First-principles data

When MgPbSeTe in P3m1, no. 156 is calculated with PBE (remark: without LO-TO splitting), the highest optical phonon frequency at Γ is 257 cm^-1.

We ran HSE06@PBE on MgO8Rh4Zn in F-43m, no. 216 and found that its theoretical energy gap is 2.54 eV.